Simulation summary

Q: What does transition-state theory on r2SCAN+rVV10 give for the reaction B-O + HCl → B-Cl + H-O of one molecule with one B-O bond in B- and P-doped silica glass with B:P:Si = 3:2:14 (simulated as Si28B6P4O75) (attack on the B of one BO3 unit, at a 1.35 Å bond selected for a low-lying product, leaving O shared by 1 B and 1 Si at an angle of 134°) (remark: not checked against measurements; the glass is a bond-switching model; the attacked bond doesn't fully break; no tunnelling or back reaction)?
A: The log10 of the prefactor in s⁻¹ (including the zero-point term, 900 °C) is 12.6.

Task: estimate the transition-state theory on r2SCAN+rVV10 result for the reaction Si-O + H2 → Si-H + H-O of one molecule with one Si-O bond in organosilicate glass (SiCOH) with one methyl group to three Si (modelled as Si30C10O55H30) (at one 1.62 Å bond picked for a low transition state, with the attacked Si bonded to 4 O, and the leaving O to 2 Si at an angle of 122° to the bond) (remark: not checked against measurements; the glass is a bond-switching model; no tunnelling or back reaction).
Answer: log10 of the prefactor in s⁻¹ (including the zero-point term, 900 °C) 8.6

Task: estimate the transition-state theory on r2SCAN+rVV10 result for the reaction Si-H + H2O → Si-OH + H2 of one molecule with one Si-H bond in hydrogenated amorphous silicon, with 10% H (modelled as H12Si108) (at one 1.49 Å bond picked as typical, with the attacked Si bonded to H at 1.49, H at 1.49, Si at 2.30 and Si at 2.30 Å, and the leaving H to 1 Si) (remark: not checked against measurements; a learned potential made the glass; no tunnelling or back reaction).
Answer: log10 of the prefactor in s⁻¹ (including the zero-point term, 25 °C) 14.6, log10 of the rate constant in s⁻¹ (once the molecule is beside the bond, 400 °C) 4.3, log10 of the prefactor in s⁻¹ (including the zero-point term, 400 °C) 13.2, log10 of the rate constant in s⁻¹ (once the molecule is beside the bond, 900 °C) 7.6 and log10 of the prefactor in s⁻¹ (including the zero-point term, 900 °C) 12.8

Task: estimate the transition-state theory on r2SCAN+rVV10 result for the reaction C=C + HF → C(F)-CH of one molecule with one C=C bond in hydrogenated amorphous carbon with 36 atomic percent hydrogen (simulated as C96H54) (at one 1.37 Å bond picked for a low product, with the attacked C bonded to 1 H and 2 C, and the double bond's other C to 3 C at angles of 108° and 127° to the bond) (remark: not checked against measurements; the glass is a bond-switching model; no tunnelling or back reaction).
Answer: log10 of the prefactor in s⁻¹ (including the zero-point term, 900 °C) 12.3

Q: What does transition-state theory on r2SCAN+rVV10 give for the reaction Si-CH3 + H2O → Si-OH + CH4 of one molecule with one Si-CH3 bond in organosilicate glass (SiCOH) with two methyl groups to three Si (modelled as Si27C18O45H54) (at one 1.84 Å bond picked as typical, with the attacked Si bonded to 3 O and 1 C, and the leaving C to 3 H and 1 Si at angles of 110°, 111° and 111° to the bond) (remark: not checked against measurements; the glass is a bond-switching model; no tunnelling or back reaction)?
A: The log10 of the prefactor in s⁻¹ (including the zero-point term, 900 °C) is 11.0.

Q: What does transition-state theory on r2SCAN+rVV10 give for the reaction Si-OH + NH3 → Si-NH2 + H2O of one molecule with one Si-OH bond in a-SiO2 (1 OH per 6 Si, Si36O75H6 supercell) (at a 1.61 Å scissile bond chosen as representative, where the attacked silicon has 4 O ligands and the leaving oxygen binds 1 H and 1 Si at 125° to the bond) (remark: not checked against measurements; the glass is a bond-switching model; no tunnelling or back reaction)?
A: The log10 of the prefactor in s⁻¹ (including the zero-point term, 900 °C) is 14.0.

Task: estimate the transition-state theory on r2SCAN+rVV10 result for the reaction Si-C + H2O → Si-OH + H-C of one molecule with one Si-C bond in amorphous organosilicate dielectric (SiCOH) with a CH2 bridge fraction of 0.25 (model composition Si32C16O48H32) (attack at the Si of one SiO3C1 unit, 1.86 Å bond taken as typical, leaving C attached to 2 H and 2 Si at 106°, 109° and 117° to this bond) (remark: not checked against measurements; the glass is a bond-switching model; no tunnelling or back reaction).
Answer: log10 of the prefactor in s⁻¹ (including the zero-point term, 25 °C) 14.0, log10 of the rate constant in s⁻¹ (once the molecule is beside the bond, 400 °C) -4.6, log10 of the rate per bond in s⁻¹ (in equilibrium with the gas at 1 bar, 400 °C) -8.8, log10 of the prefactor in s⁻¹ (including the zero-point term, 400 °C) 12.7, log10 of the rate constant in s⁻¹ (once the molecule is beside the bond, 900 °C) 2.4 and log10 of the rate per bond in s⁻¹ (in equilibrium with the gas at 1 bar, 900 °C) -2.7

Q: What does transition-state theory on r2SCAN+rVV10 give for the reaction Si-CH3 + H2 → Si-H + CH4 of one molecule with one Si-CH3 bond in amorphous organosilicate dielectric (SiCOH) containing one -CH3 group per silicon atom (simulated as Si22C22O33H66) (one bond selected for low ETS, r = 1.85 Å, θ(Si–C–X) = 111°/111°/113°, nearest neighbors of attacked Si: 2 O and 2 C, of leaving C: 3 H and 1 Si) (remark: not checked against measurements; the glass is a bond-switching model; other bonds change too; no tunnelling or back reaction)?
A: The log10 of the prefactor in s⁻¹ (including the zero-point term, 25 °C) is 9.4, the log10 of the rate constant in s⁻¹ (once the molecule is beside the bond, 400 °C) is -12.2, the log10 of the rate per bond in s⁻¹ (in equilibrium with the gas at 1 bar, 400 °C) is -15.2, the log10 of the prefactor in s⁻¹ (including the zero-point term, 400 °C) is 9.4, the log10 of the rate constant in s⁻¹ (once the molecule is beside the bond, 900 °C) is -3.1 and the log10 of the rate per bond in s⁻¹ (in equilibrium with the gas at 1 bar, 900 °C) is -5.9.

Q: What does transition-state theory on r2SCAN+rVV10 give for the reaction B-C + H2O → B-OH + H-C of one molecule with one B-C bond in amorphous SiBCN containing 8 atomic percent hydrogen (modeled as Si28B24N54C8H10) (single typical site: bond length 1.55 Å, B under attack with 2 N and 1 C neighbors, departing C with 2 B and 2 Si neighbors at 99°, 111° and 118° to the bond) (remark: not checked against measurements; the glass is a bond-switching model; no tunnelling or back reaction)?
A: The log10 of the prefactor in s⁻¹ (including the zero-point term, 25 °C) is 13.8, the log10 of the prefactor in s⁻¹ (including the zero-point term, 400 °C) is 12.7 and the log10 of the prefactor in s⁻¹ (including the zero-point term, 900 °C) is 12.3.

Q: What does transition-state theory on r2SCAN+rVV10 give for the reaction Si-O + H2O → Si-OH + H-O of one molecule with one Si-O bond in a-MgSiO3 (at a representative 1.62 Å Si–O bond, with the attacked Si coordinated by 4 O, and the leaving O by 1 Si and 2 Mg at 98° and 130° to that bond) (remark: not checked against measurements; a learned potential made the glass; other bonds change too; includes the molecule's move from another atom, where it may react more easily; rough, as the saddle's unstable mode wasn't resolved; the attacked bond doesn't fully break; no tunnelling or back reaction)?
A: The log10 of the prefactor in s⁻¹ (including the zero-point term, 25 °C) is 12.2, the log10 of the prefactor in s⁻¹ (including the zero-point term, 400 °C) is 12.4 and the log10 of the prefactor in s⁻¹ (including the zero-point term, 900 °C) is 12.5.

Q: What does transition-state theory on r2SCAN+rVV10 give for the reaction Si-N + HF → Si-F + H-N of one molecule with one Si-N bond in Si44N62H26 model of a-SiN:H with 20% hydrogen content (for one 1.78 Å bond chosen for a low-energy transition state, attacked Si bonded to 4 N, leaving N bonded to 1 H and 2 Si at 112° and 133° to that bond) (remark: not checked against measurements; the glass is a bond-switching model; the highest of 2 saddles; the attacked bond doesn't fully break; a higher saddle may lie on the way; no tunnelling or back reaction)?
A: The log10 of the prefactor in s⁻¹ (including the zero-point term, 900 °C) is 12.1.

Task: estimate the transition-state theory on r2SCAN+rVV10 result for the reaction Si-H + HF → Si-F + H2 of one molecule with one Si-H bond in hydrogenated amorphous SiC with 42 atomic percent hydrogen (simulated as Si40C44H60) (at one 1.5 Å Si–H bond selected for a low product energy, attacked Si coordinated by 1 H and 3 C, leaving H by 1 Si) (remark: not checked against measurements; the glass is a bond-switching model; no tunnelling or back reaction).
Answer: log10 of the prefactor in s⁻¹ (including the zero-point term, 900 °C) 12.5